Formula, Symmetry, Method, Remark, Result
AgNi2VSe4, "P-42m, #111", r2SCAN meta-GGA, -, unscreened plasma frequency 1.16 eV; rms band velocity at the Fermi level 1.66 ×10⁵ m/s; ρ·λ 68.2 ×10⁻¹⁶ Ω m²; minimum plasma energy ħω_p 0.12 eV; ħω_p (max) 1.42 eV; product of resistivity and electron mean free path along the most favourable axis 45.7 ×10⁻¹⁶ Ω m²
NaNi2P3O10, "P21/m, #11", r2SCAN+U, -, mean Bader effective charge Q_B of Na 0.89 e; mean Bader effective charge Q_B of Ni 1.45 e; mean Bader effective charge Q_B of P 3.88 e; mean Bader effective charge Q_B of O -1.54 e
Ca8Cu3In4N5, "Immm, #71", r2SCAN meta-GGA, -, unscreened Drude ħω_p 2.70 eV; smallest principal Drude plasma energy ħω_p 0.78 eV; energy of the lowest plasmon mode 0.93 eV; above-plasmon transparency window width 0.00 eV; solar absorptance α_s (opaque) 54 %; visible light transmission (VLT) through a 10 nm film 30 %
PrAgPb, "P63mc, #186", r2SCAN meta-GGA, "metallic, and in good metals electrons carry most of the heat", bulk modulus divided by modulus of rigidity 1.78; longitudinal wave speed c_L 3.50 km s⁻¹; shear sound velocity 1.98 km s⁻¹; average sound velocity 2.20 km s⁻¹; T_D 219 K; minimum lattice contribution to the thermal conductivity 0.46 W/m·K
Ba3CaMg, "Cmcm, #63", r2SCAN meta-GGA, -, cell volume per atom 51.8 Å³ per atom
Pr2Cu2Cd, "C2/m, #12", r2SCAN meta-GGA, -, shear elastic modulus 17.7 GPa; Young's modulus of elasticity 48.2 GPa; Poisson's ratio (μ) 0.36; crystallographic density D_x 7.39 g/cm3; K 57.1 GPa; elastic anisotropy (universal index) 0.93
AgAuSn4, I-4m2, r2SCAN meta-GGA, -, occupation n_4d per Ag atom 9.8; mean energy of the filled silver 4d states measured from the Fermi level -5.28 eV; occupation n_5d per Au atom 9.6; mean energy of the filled gold 5d states measured from the Fermi level -4.90 eV; occupation n_5s per Sn atom 1.6; mean energy of the filled tin 5s states measured from the Fermi level -6.93 eV
CaSn3S4, "Pm, #6", r2SCAN+rVV10, -, NN Sn–S separation 2.60 Å; NN Ca–S separation 2.78 Å